We ran DFT-HSE06 on Ga-site Al near the a-Al2O3/a-InGaZnO4 interface (a-InGaZnO4 side, 1.1 Å from interface 1, site with 4 O nearest neighbors) (remark: one site in one model; the glass itself may hold the carrier; this method missed its lab check; includes rebonding) and found that its vertical charge transition level above the VBM of amorphous InGaZnO4 (charge +1 → 0) is 2.56 eV, its Franck-Condon shift in the final state of the +1 → 0 charge transition is 1.58 eV and its mass-weighted displacement ΔQ between charge states +1 and 0 is 6.8 amu^½ Å.